DFT results

PBEsol ΔSCF on r2SCAN+rVV10 geometries run on α-cristobalite SiO2(101) slab with single (Q3) silanols at a coverage of 4.9 nm⁻², C atom (in a molecule with no bond to the surface; bonded to O and 2 C; one of 2 alike) of intact adsorbed hexafluoroacetylacetone (enol), at a coverage of 0.61/nm² (remark: not checked against measurements; less sure, as electrons probably drifted into a level that the hole pulls down) finished: core-level C 1s binding-energy shift (relative to C bonded to O and 2 C in gaseous Hhfac, 1.31, 1.36 and 1.52 Å from its heavy neighbours) = -0.15 eV